At the r2SCAN + Landauer transport level, the asymmetric Σ17 61.9° (1 5̄ 5)/(7̄ 1̄ 1) GB in fluorite-type CoSi₂ with interstitial C (107 sites prescreened with a machine-learned potential, this one at rank 1 from the most stable, 0.99 solute atoms per square nanometre) (remark: this method missed its lab check on pure metals' clean boundaries; may depend on the cell's size; may not be converged) shows an increase in resistance-area product over the clean boundary of -0.62 fΩ m², a specific resistance of 2.34 fΩ m², an electron reflection coefficient R (mean), (1 5̄ 5) side incidence of 65.3 %, an electron reflection coefficient R (mean), (7̄ 1̄ 1) side incidence of 64.9 % and an areal Landauer conductance of 0.2779 ×10¹⁵ S/m².
At the LAK + Landauer transport level, interstitial C at the asymmetric 52.2° grain boundary (3 -4 0)/(2 -11 10) (Σ75) in bcc W (site ranked 3 of 135 from the most stable by a learned potential, 0.66 solute atoms per nm²) (remark: the same calculation in r2SCAN missed its lab check on pure metals' clean boundaries) shows an increase in resistance-area product over the clean boundary of -0.046 fΩ m², a specific resistance of 1.96 fΩ m², an electron reflection coefficient R (mean), (3 4̄ 0) side incidence of 58.2 %, an electron reflection coefficient R (mean), (2 1̄1 10) side incidence of 58.0 % and an areal Landauer conductance of 0.2967 ×10¹⁵ S/m².
At the r2SCAN + Landauer transport level, Co on Ti sites of the (011) twin boundary in the C54 polymorph of TiSi₂ (0.88 nm⁻² solute, setting a < b < c) (remark: this method missed its lab check on pure metals' clean boundaries; the solute hardly binds there; the solute's site lies off the boundary plane; may not be converged) shows an increase in resistance-area product over the clean boundary of 0.575 fΩ m², a specific resistance of 1.40 fΩ m², a mean reflection coefficient for electrons of 46.2 % and an areal Landauer conductance of 0.3294 ×10¹⁵ S/m².
At the r2SCAN + Landauer transport level, C at the Σ7 (0001) twist grain boundary in hcp Ru (interstitial, 0.75 solute atoms per nm²) (remark: this method missed its lab check on pure metals' clean boundaries; the solute changed the boundary's structure; may not be converged) shows an increase in resistance-area product over the clean boundary of -0.025 fΩ m², a specific resistance of 0.602 fΩ m², a mean reflection coefficient for electrons of 50.4 % and an areal Landauer conductance of 0.8363 ×10¹⁵ S/m².
At the LAK + Landauer transport level, N at the Σ5 (210)[001] symmetric tilt grain boundary of Cu (fcc) (solute in interstitial positions, 3.5 per nm² of boundary area) (remark: the same calculation in r2SCAN missed its lab check on pure metals' clean boundaries; the solute changed the boundary's structure) shows an increase in resistance-area product over the clean boundary of 0.562 fΩ m², a specific resistance of 0.708 fΩ m², a mean reflection coefficient for electrons of 45.0 % and an areal Landauer conductance of 0.6351 ×10¹⁵ S/m².
At the LAK + Landauer transport level, the θ-CuAl₂ (101)[010] symmetric tilt grain boundary with P replacing Al (GB solute coverage = 1.08 atoms nm⁻²) (remark: the same calculation in r2SCAN missed its lab check on pure metals' clean boundaries; a lower structure of the clean boundary exists; may not be converged) shows an increase in resistance-area product over the clean boundary of 0.116 fΩ m², a specific resistance of 0.793 fΩ m², a mean reflection coefficient for electrons of 43.2 % and an areal Landauer conductance of 0.5444 ×10¹⁵ S/m².
At the PBEsol + Landauer transport level, the B-decorated Σ3(111)/[11̄0] coherent twin GB in fcc-Ir (solute in interstitial positions, 3.12 per nm² of boundary area) (remark: the same calculation in r2SCAN missed its lab check on pure metals' clean boundaries; the solute hardly binds there; the solute's site lies off the boundary plane; may not be converged) shows an increase in resistance-area product over the clean boundary of 0.0764 fΩ m², a specific resistance of 0.173 fΩ m², a mean reflection coefficient for electrons of 24.9 % and an areal Landauer conductance of 1.439 ×10¹⁵ S/m².
At the PBEsol + Landauer transport level, S at the grain boundary of a Σ7 (321)[1̄11] symmetric tilt bicrystal of fcc Rh (Rh-site substitution, solute areal density 1.23 nm⁻²) (remark: the same calculation in r2SCAN missed its lab check on pure metals' clean boundaries; may not be converged) shows an increase in resistance-area product over the clean boundary of 0.008 fΩ m², a specific resistance of 0.515 fΩ m², a mean reflection coefficient for electrons of 54.2 % and an areal Landauer conductance of 1.052 ×10¹⁵ S/m².